We ran r2SCAN+rVV10 on In4GeTe4 [I-4] and found that its bulk modulus is 31 GPa.